Calculated properties

r2SCAN+rVV10 shifted to the HSE06 gap predicts that Ga2ZrBr6 (P21/c) has an absorption threshold for vertical transitions at α = 1 μm⁻¹ of 2.92 eV, a computed blueshift of the absorption onset from the bandgap of 0.12 eV, an absorption threshold for vertical transitions at α = 10 μm⁻¹ of 3.05 eV, an α_dir(589 nm) of 0.00 per μm and an ideal PCE at 0.5 μm absorber thickness (direct transitions only) of 5.6 %.
r2SCAN+rVV10 shifted to the HSE06 gap gives (NH4)2HPO4 (P2_1/c, no. 14) an absorption threshold for vertical transitions at α = 1 μm⁻¹ of 7.83 eV, a computed blueshift of the absorption onset from the bandgap of 0.98 eV, an absorption threshold for vertical transitions at α = 10 μm⁻¹ of 8.60 eV, an α_dir(589 nm) of 0.00 per μm and an ideal PCE at 0.5 μm absorber thickness (direct transitions only) of 0.0 %.
r2SCAN shifted to the HSE06 gap with spin–orbit coupling predicts that AgBiW2O8 (C2/m) has an absorption threshold for vertical transitions at α = 1 μm⁻¹ of 3.58 eV, a computed blueshift of the absorption onset from the bandgap of 0.16 eV, an absorption threshold for vertical transitions at α = 10 μm⁻¹ of 4.24 eV, an α_dir(589 nm) of 0.00 per μm and an ideal PCE at 0.5 μm absorber thickness (direct transitions only) of 0.9 %.
r2SCAN shifted to the HSE06 gap predicts that Sr4Ga2O7 (P21/c) has an absorption threshold for vertical transitions at α = 1 μm⁻¹ of 4.83 eV, a computed blueshift of the absorption onset from the bandgap of 0.04 eV, an absorption threshold for vertical transitions at α = 10 μm⁻¹ of 5.73 eV, an α_dir(589 nm) of 0.00 per μm and an ideal PCE at 0.5 μm absorber thickness (direct transitions only) of 0.0 %.
r2SCAN shifted to the HSE06 gap predicts that Li2MnNpO6 (R3) has an absorption threshold for vertical transitions at α = 1 μm⁻¹ of 3.25 eV, a computed blueshift of the absorption onset from the bandgap of 0.58 eV, an absorption threshold for vertical transitions at α = 10 μm⁻¹ of 3.70 eV, an α_dir(589 nm) of 0.00 per μm and an ideal PCE at 0.5 μm absorber thickness (direct transitions only) of 2.8 %.
r2SCAN+rVV10 shifted to the HSE06 gap predicts that RbYIn2Cl6 (R3, no. 146) has an absorption threshold for vertical transitions at α = 1 μm⁻¹ of 4.40 eV, a computed blueshift of the absorption onset from the bandgap of 0.18 eV, an absorption threshold for vertical transitions at α = 10 μm⁻¹ of 4.63 eV, an α_dir(589 nm) of 0.00 per μm and an ideal PCE at 0.5 μm absorber thickness (direct transitions only) of 0.0 %.
r2SCAN shifted to the HSE06 gap predicts that Rb2GdInO4 (P-3m1, no. 164) has an absorption threshold for vertical transitions at α = 1 μm⁻¹ of 3.81 eV, a computed blueshift of the absorption onset from the bandgap of 0.30 eV, an absorption threshold for vertical transitions at α = 10 μm⁻¹ of 4.67 eV, an α_dir(589 nm) of 0.00 per μm and an ideal PCE at 0.5 μm absorber thickness (direct transitions only) of 0.4 %.
r2SCAN shifted to the HSE06 gap gives AgCuInF6 (C2/c, no. 15) an absorption threshold for vertical transitions at α = 1 μm⁻¹ of 3.45 eV, a computed blueshift of the absorption onset from the bandgap of 0.09 eV, an absorption threshold for vertical transitions at α = 10 μm⁻¹ of 3.49 eV, an α_dir(589 nm) of 0.00 per μm and an ideal PCE at 0.5 μm absorber thickness (direct transitions only) of 1.1 %.
r2SCAN shifted to the HSE06 gap predicts that ZnPtF6 (R-3) has an absorption threshold for vertical transitions at α = 1 μm⁻¹ of 4.66 eV, a computed blueshift of the absorption onset from the bandgap of 0.29 eV, an absorption threshold for vertical transitions at α = 10 μm⁻¹ of 4.86 eV, an α_dir(589 nm) of 0.00 per μm and an ideal PCE at 0.5 μm absorber thickness (direct transitions only) of 0.0 %.
r2SCAN shifted to the HSE06 gap predicts that Sr5Si2N6 (C2/m) has an absorption threshold for vertical transitions at α = 1 μm⁻¹ of 3.18 eV, a computed blueshift of the absorption onset from the bandgap of 0.18 eV, an absorption threshold for vertical transitions at α = 10 μm⁻¹ of 4.00 eV, an α_dir(589 nm) of 0.00 per μm and an ideal PCE at 0.5 μm absorber thickness (direct transitions only) of 2.8 %.
r2SCAN+rVV10 shifted to the HSE06 gap predicts that CsRb2MgCl5 (Immm, no. 71) has an absorption threshold for vertical transitions at α = 1 μm⁻¹ of 6.29 eV, a computed blueshift of the absorption onset from the bandgap of 0.20 eV, an absorption threshold for vertical transitions at α = 10 μm⁻¹ of 7.10 eV, an α_dir(589 nm) of 0.00 per μm and an ideal PCE at 0.5 μm absorber thickness (direct transitions only) of 0.0 %.
r2SCAN+rVV10 shifted to the HSE06 gap predicts that C9H10N2O5 (P-1, no. 2) has an absorption threshold for vertical transitions at α = 1 μm⁻¹ of 4.75 eV, a computed blueshift of the absorption onset from the bandgap of 0.17 eV, an absorption threshold for vertical transitions at α = 10 μm⁻¹ of 5.01 eV, an α_dir(589 nm) of 0.00 per μm and an ideal PCE at 0.5 μm absorber thickness (direct transitions only) of 0.0 %.
r2SCAN shifted to the HSE06 gap gives NaAg(NO3)2 (C2/c, no. 15) an absorption threshold for vertical transitions at α = 1 μm⁻¹ of 4.34 eV, a computed blueshift of the absorption onset from the bandgap of 0.34 eV, an absorption threshold for vertical transitions at α = 10 μm⁻¹ of 4.85 eV, an α_dir(589 nm) of 0.00 per μm and an ideal PCE at 0.5 μm absorber thickness (direct transitions only) of 0.0 %.
r2SCAN+rVV10 shifted to the HSE06 gap gives C7H10FO7PS (P-1, no. 2) an absorption threshold for vertical transitions at α = 1 μm⁻¹ of 5.43 eV, a computed blueshift of the absorption onset from the bandgap of 0.01 eV, an absorption threshold for vertical transitions at α = 10 μm⁻¹ of 5.48 eV, an α_dir(589 nm) of 0.00 per μm and an ideal PCE at 0.5 μm absorber thickness (direct transitions only) of 0.0 %.
r2SCAN+rVV10 shifted to the HSE06 gap predicts that Pb2(C2O4)Br2 (C2/m) has an absorption threshold for vertical transitions at α = 1 μm⁻¹ of 3.95 eV, a computed blueshift of the absorption onset from the bandgap of 0.14 eV, an absorption threshold for vertical transitions at α = 10 μm⁻¹ of 4.15 eV, an α_dir(589 nm) of 0.00 per μm and an ideal PCE at 0.5 μm absorber thickness (direct transitions only) of 0.0 %.
r2SCAN+U shifted to the HSE06 gap predicts that Cr2P2O7 (C2/m) has an absorption threshold for vertical transitions at α = 1 μm⁻¹ of 4.34 eV, a computed blueshift of the absorption onset from the bandgap of 0.23 eV, an absorption threshold for vertical transitions at α = 10 μm⁻¹ of 7.37 eV, an α_dir(589 nm) of 0.00 per μm and an ideal PCE at 0.5 μm absorber thickness (direct transitions only) of 0.0 %.
r2SCAN shifted to the HSE06 gap predicts that La3AtO7 (Cmcm) has an absorption threshold for vertical transitions at α = 1 μm⁻¹ of 2.99 eV, a computed blueshift of the absorption onset from the bandgap of 0.09 eV, an absorption threshold for vertical transitions at α = 10 μm⁻¹ of 3.69 eV, an α_dir(589 nm) of 0.00 per μm and an ideal PCE at 0.5 μm absorber thickness (direct transitions only) of 4.4 %.
r2SCAN shifted to the HSE06 gap predicts that K2NaPdF6 (I4/mmm, no. 139) has an absorption threshold for vertical transitions at α = 1 μm⁻¹ of 3.31 eV, a computed blueshift of the absorption onset from the bandgap of 0.61 eV, an absorption threshold for vertical transitions at α = 10 μm⁻¹ of 3.54 eV, an α_dir(589 nm) of 0.00 per μm and an ideal PCE at 0.5 μm absorber thickness (direct transitions only) of 2.0 %.
r2SCAN shifted to the HSE06 gap predicts that Zn3BeSe4 (I-42m, no. 121) has an absorption threshold for vertical transitions at α = 1 μm⁻¹ of 3.02 eV, a computed blueshift of the absorption onset from the bandgap of 0.04 eV, an absorption threshold for vertical transitions at α = 10 μm⁻¹ of 4.10 eV, an α_dir(589 nm) of 0.00 per μm and an ideal PCE at 0.5 μm absorber thickness (direct transitions only) of 4.2 %.
r2SCAN shifted to the HSE06 gap with spin–orbit coupling predicts that CsLiPbBr4 (P2_1/m, no. 11) has an absorption threshold for vertical transitions at α = 1 μm⁻¹ of 3.72 eV, a computed blueshift of the absorption onset from the bandgap of 0.06 eV, an absorption threshold for vertical transitions at α = 10 μm⁻¹ of 3.75 eV, an α_dir(589 nm) of 0.00 per μm and an ideal PCE at 0.5 μm absorber thickness (direct transitions only) of 0.5 %.
r2SCAN+rVV10 shifted to the HSE06 gap gives EuInI3 (Cmcm, no. 63) an absorption threshold for vertical transitions at α = 1 μm⁻¹ of 2.93 eV, a computed blueshift of the absorption onset from the bandgap of 0.11 eV, an absorption threshold for vertical transitions at α = 10 μm⁻¹ of 3.67 eV, an α_dir(589 nm) of 0.00 per μm and an ideal PCE at 0.5 μm absorber thickness (direct transitions only) of 5.3 %.
r2SCAN+rVV10 shifted to the HSE06 gap gives C15H17CuN5O (P2_1, no. 4) an absorption threshold for vertical transitions at α = 1 μm⁻¹ of 2.92 eV, a computed blueshift of the absorption onset from the bandgap of 0.09 eV, an absorption threshold for vertical transitions at α = 10 μm⁻¹ of 3.55 eV, an α_dir(589 nm) of 0.00 per μm and an ideal PCE at 0.5 μm absorber thickness (direct transitions only) of 5.3 %.
r2SCAN shifted to the HSE06 gap gives CaLaMgAl2Si3O12(OH) (P21/m) an absorption threshold for vertical transitions at α = 1 μm⁻¹ of 7.30 eV, a computed blueshift of the absorption onset from the bandgap of 0.38 eV, an absorption threshold for vertical transitions at α = 10 μm⁻¹ of 7.66 eV, an α_dir(589 nm) of 0.00 per μm and an ideal PCE at 0.5 μm absorber thickness (direct transitions only) of 0.0 %.
r2SCAN shifted to the HSE06 gap with spin–orbit coupling gives KPb2Cl5 (P2_1/c, no. 14) an absorption threshold for vertical transitions at α = 1 μm⁻¹ of 4.03 eV, a computed blueshift of the absorption onset from the bandgap of 0.10 eV, an absorption threshold for vertical transitions at α = 10 μm⁻¹ of 4.20 eV, an α_dir(589 nm) of 0.00 per μm and an ideal PCE at 0.5 μm absorber thickness (direct transitions only) of 0.0 %.
r2SCAN shifted to the HSE06 gap predicts that NaCeS2 (R-3m, no. 166) has an absorption threshold for vertical transitions at α = 1 μm⁻¹ of 2.93 eV, a computed blueshift of the absorption onset from the bandgap of 0.02 eV, an absorption threshold for vertical transitions at α = 10 μm⁻¹ of 5.29 eV, an α_dir(589 nm) of 0.00 per μm and an ideal PCE at 0.5 μm absorber thickness (direct transitions only) of 5.0 %.
r2SCAN+rVV10 shifted to the HSE06 gap gives InIrF6 (C2/m) an absorption threshold for vertical transitions at α = 1 μm⁻¹ of 3.90 eV, a computed blueshift of the absorption onset from the bandgap of 0.35 eV, an absorption threshold for vertical transitions at α = 10 μm⁻¹ of 4.27 eV, an α_dir(589 nm) of 0.00 per μm and an ideal PCE at 0.5 μm absorber thickness (direct transitions only) of 0.2 %.
r2SCAN+rVV10 shifted to the HSE06 gap predicts that (C3H5ON2)(NO3) (Cc, no. 9) has an absorption threshold for vertical transitions at α = 1 μm⁻¹ of 5.33 eV, a computed blueshift of the absorption onset from the bandgap of 0.10 eV, an absorption threshold for vertical transitions at α = 10 μm⁻¹ of 5.62 eV, an α_dir(589 nm) of 0.00 per μm and an ideal PCE at 0.5 μm absorber thickness (direct transitions only) of 0.0 %.
r2SCAN+rVV10 shifted to the HSE06 gap predicts that Na3ScBr6 (P-31c, no. 163) has an absorption threshold for vertical transitions at α = 1 μm⁻¹ of 4.82 eV, a computed blueshift of the absorption onset from the bandgap of 0.01 eV, an absorption threshold for vertical transitions at α = 10 μm⁻¹ of 4.90 eV, an α_dir(589 nm) of 0.00 per μm and an ideal PCE at 0.5 μm absorber thickness (direct transitions only) of 0.0 %.
r2SCAN shifted to the HSE06 gap gives AcHF4 (Cmcm, no. 63) an absorption threshold for vertical transitions at α = 1 μm⁻¹ of 9.37 eV, a computed blueshift of the absorption onset from the bandgap of 0.09 eV, an absorption threshold for vertical transitions at α = 10 μm⁻¹ of 10.77 eV, an α_dir(589 nm) of 0.00 per μm and an ideal PCE at 0.5 μm absorber thickness (direct transitions only) of 0.0 %.
r2SCAN shifted to the HSE06 gap predicts that CaBi(BF4)F6 (P21/c) has an absorption threshold for vertical transitions at α = 1 μm⁻¹ of 5.43 eV, a computed blueshift of the absorption onset from the bandgap of 0.32 eV, an absorption threshold for vertical transitions at α = 10 μm⁻¹ of 5.73 eV, an α_dir(589 nm) of 0.00 per μm and an ideal PCE at 0.5 μm absorber thickness (direct transitions only) of 0.0 %.
r2SCAN+rVV10 shifted to the HSE06 gap gives C11H14O2S (P21) an absorption threshold for vertical transitions at α = 1 μm⁻¹ of 5.12 eV, a computed blueshift of the absorption onset from the bandgap of 0.10 eV, an absorption threshold for vertical transitions at α = 10 μm⁻¹ of 5.92 eV, an α_dir(589 nm) of 0.00 per μm and an ideal PCE at 0.5 μm absorber thickness (direct transitions only) of 0.0 %.
r2SCAN shifted to the HSE06 gap predicts that NaBiB2O5 (C2, no. 5) has an absorption threshold for vertical transitions at α = 1 μm⁻¹ of 5.48 eV, a computed blueshift of the absorption onset from the bandgap of 0.04 eV, an absorption threshold for vertical transitions at α = 10 μm⁻¹ of 5.78 eV, an α_dir(589 nm) of 0.00 per μm and an ideal PCE at 0.5 μm absorber thickness (direct transitions only) of 0.0 %.